DFT results

413 MAX phase AlTi4N3 by r2SCAN+rVV10 -> shear modulus μ 166 GPa, E-modulus 397 GPa; vs expt.: shear modulus = 127 GPa (polycrystal, under 1 vol% TiN), Young's modulus = 310 GPa (polycrystal, under 1 vol% TiN)
SrCd3O4 (Cmmm), gap: G0W0, wavelength: 589, thickness: 500 by an independent-particle absorption spectrum (r2SCAN, shifted to G0W0's gap) -> calculated absorption onset relative to the band gap 0.81 eV, index of refraction at 589 nm 2.32, optical birefringence at 589 nm 0.011
Tm2C2Te (C2/m), temperature: 300 by Boltzmann equation in r2SCAN+rVV10 -> mean relative spectral width of the phonon modes at 300 K from Boltzmann transport theory at the r²SCAN level 1.43 %, proportion of κL due to wave-like phonon tunnelling at 300 K (Boltzmann equation, r2SCAN) 0.85 %
La2CuSb4 (P-4m2) by r2SCAN+rVV10 -> enthalpy of formation -0.93 eV per atom
Cu3 Sb1 Te4 (I-42m), (101) surface by r2SCAN+rVV10 -> specific surface energy 0.47 J m⁻²
Ba1 Ga2 Mg2 N4 (Cm) by Boltzmann equation in r2SCAN -> proportion of κL due to wave-like phonon tunnelling at 300 K (Boltzmann equation, r2SCAN) 2.07 %, anisotropy factor κ_lat(max)/κ_lat(min) at T = 300 K from the BTE with the r2SCAN meta-GGA 1.88, lattice thermal conductivity along the least conductive direction at 300 K (BTE, r2SCAN) 5.92 W/(m K), mean relative spectral width of the phonon modes at 300 K from Boltzmann transport theory at the r²SCAN level 1.32 %, orientation-averaged phonon thermal conductivity at 300 K from r²SCAN Boltzmann transport calculations 8.20 W/(m K), direction-averaged κL (r2SCAN, 300 K, 20 nm grains) 2.92 W/(m K)
Ge3 Si2 Y3 (P-62m) by r²SCAN -> enthalpy of formation -0.75 eV per atom
Al2 Ni3 Ti1 (P-3m1) by isotropic Eliashberg theory in r2SCAN -> superconducting critical temperature Tc (isotropic Migdal–Eliashberg, r2SCAN, with any spin–orbit coupling correction) 0.5 K